Simulation summary

Compound, Symmetry, System, Functional, Remark, Result
tetragonal La2PdGa(110), "P4/mmm, No. 123", 12.9 Å thick layer, HSE06 hybrid DFT, doubtful: it includes the strain energy of another functional's geometry, surface energy per unit area 0.8 J m⁻²
LaYSeS, R3m, "(11-20) surface, 12.1 Å film", r2SCAN+SOC, doubtful: it includes the strain energy of another functional's geometry, surface energy per unit area 1.0 J m⁻²
hexagonal Co4PdNi(11-20), "P-6m2, No. 187", 7.6 Å thick layer, WC, -, total magnetic moment per atom 1.3 Bohr magnetons per atom
monoclinic PbC2N2S2, "C2/c, No. 15", "neutral antisite N on the S sublattice (N_S), 28-atom simulation cell, with respect to the elemental phases", r2SCAN meta-GGA, -, ΔE_f 2.0 eV
Y6C2N, C2/m, "(010) surface, 7.1 Å film", PET-MAD-S 1.6 (machine-learned potential), -, surface energy per unit area 1.3 J m⁻²
tetragonal TiVZn4(101), "P4/mmm, No. 123", 10.6 Å thick layer, MACE-MPA-0 (machine-learned potential), -, surface energy per unit area 1.4 J m⁻²
WTi5C4Si2, P3m1, -, AM05, -, average DOS within approximately ±0.4 eV of the Fermi level 0.304 states/eV per atom
triclinic K2B4BiPO12, "P-1, No. 2", -, r2SCAN meta-GGA, -, electron band mass 1.73 m₀
Ir2NiCu2Al3, Cmm2, "neutral Ir-on-Cu antisite, 32-atom cell, from the pure elements", r2SCAN+rVV10, -, ΔE_f -0.1 eV
NaCrSe2, R3m, "(11-20) surface, 5.6 Å film", rMS-RPBEl, -, electron work function 4.2 eV
trigonal Zr2In9, "P-3, No. 147", "neutral In monovacancy (V_In) (11-fold site), supercell size: 33 atoms", r2SCAN meta-GGA, -, average DOS within approximately ±0.4 eV of the Fermi level 0.384 states/eV per atom
Rb3KH4, Pm-3m, "neutral K vacancy, 32-atom cell, from the pure elements", WC, -, ΔE_f 2.9 eV
tetragonal Ti5Ru4Rh(110), "P4/mmm, No. 123", 6.5 Å thick layer, r2SCAN meta-GGA, -, average DOS within approximately ±0.2 eV of the Fermi level 0.699 states/eV per atom
orthorhombic YInO3(100), -, 5.8 Å thick layer, HSE06 hybrid DFT, -, surface energy per unit area 1.3 J m⁻²
rhombohedral Ta2NiAl3, "R-3m, No. 166", "Pb dopant on an Al site (Pb_Al), 1/12 substitution", LDA (VWN), -, average DOS within approximately ±0.4 eV of the Fermi level 0.510 states/eV per atom
tetragonal YFe2CoC, "P4/mmm, No. 123", -, HSE06 hybrid DFT, -, average DOS within approximately ±0.4 eV of the Fermi level 0.354 states/eV per atom; spin polarization near E_F -80.35 %; maximum local spin moment 2.766 μB
monoclinic Se2O, "C2, No. 5", -, M06-2X, doubtful, refractive index at a wavelength of 589 nm 2.694
CaRh2GaGe, I4mm, "(100) surface, 4.2 Å film", SG4, -, average DOS within approximately ±0.2 eV of the Fermi level 0.707 states/eV per atom
cubic Ti2Ni, "Fd-3m, No. 227", "Ag dopant on a Ni site (Ag_Ni), 1/8 substitution", DFT (PBEsol), -, substitution energy 1.4 eV
monoclinic Hf3Pd2Al7, "C2/m, No. 12", "neutral antisite Pd on the Hf sublattice (Pd_Hf) (20-fold site), 36-atom simulation cell, with respect to the elemental phases", PET-OMAD-S (machine-learned potential), -, ΔE_f 1.5 eV
rhombohedral Cs3Ag3As2, "R-3m, No. 166", -, DFT (PBEsol), -, isotropic shear modulus μ (Hill approximation) 8.21 GPa; Young's modulus E in the Hill approximation 21.90 GPa; C11 33.79 GPa; C12 11.85 GPa; C13 16.95 GPa; C33 41.17 GPa
La3Pt3Ge, P-1, -, r2SCAN meta-GGA, -, average DOS within approximately ±0.4 eV of the Fermi level 0.709 states/eV per atom
orthorhombic BaLaCuS2Se, "Cmcm, No. 63", "neutral antisite Cu on the S sublattice (Cu_S), 36-atom simulation cell, with respect to the elemental phases", r2SCAN+D3(BJ), -, ΔE_f 5.6 eV
Al3GaPAs2Sb, P1, -, HSE06 hybrid DFT, -, ρ 3.975 g/cm^3; average distance from each atom to its closest neighbor 2.444 Å; a-axis lattice constant 5.745 Å; b-axis length 5.745 Å; lattice constant c 7.027 Å; mean separation ⟨d⟩ between gallium and its 4 closest neighbors 2.491 Å
orthorhombic ordered Cd0.25Zn0.75O, "Pmn21, No. 31", "Mg dopant on a Cd site (Mg_Cd), 1/4 substitution", DFT (PBEsol), -, substitution energy -3.3 eV
tetragonal ScRu2Ga2, "P4/mbm, No. 127", "neutral antisite Sc on the Ru sublattice (Sc_Ru), supercell size: 30 atoms", EV93, -, average DOS within approximately ±0.4 eV of the Fermi level 0.518 states/eV per atom
monoclinic Co11Pd3Ni2, "Pm, No. 6", -, r2SCAN meta-GGA, -, average DOS within approximately ±0.4 eV of the Fermi level 0.807 states/eV per atom; spin polarization near E_F -68.35 %; maximum local spin moment 2.091 μB
MnPd4Al5, P4/mmm, -, DFT (PBEsol), -, total magnetic moment per atom 0.1 Bohr magnetons per atom
cubic HfIr2Zn, "Fm-3m, No. 225", -, optB86b-vdW, -, average DOS within approximately ±0.2 eV of the Fermi level 0.120 states/eV per atom
tetragonal Ta3W, "P4/mmm, No. 123", -, EAM (force field), -, θ_D from the mean sound velocity 280.9 K
orthorhombic YbCuSb, "Cmc21, No. 36", "Bi dopant on a Sb site (Bi_Sb), 1/8 substitution", DFT (PBEsol), doubtful, substitution energy 0.6 eV
tetragonal RuIr3(110), "P4/mmm, No. 123", 9.5 Å thick layer, HISS, -, electron work function 5.7 eV